First-principles data

Bi substituting for Zn (site 3 of 7) in MgZn7S7Te (P1) (1 in 14) was studied in DFT-LDA (remark: doubtful: it includes the strain energy of another functional's geometry), where its energy of substitution equals 2.6 eV.